Simulation summary

Q: What does rev-vdW-DF2 give for the band of the antisymmetric Si-H stretch of SiH3 bonded to Si (one mode per cell) at the reacting site after the step Si2H6(g) → Si2H5* + H* (at the two atoms of one dimer (bare Si and bare C)) on clean Si(001)-(2×1) surface (in-plane cell area of 2.4 nm²) (remark: the product may have lower forms)?
A: The harmonic frequency is 2145 cm^-1.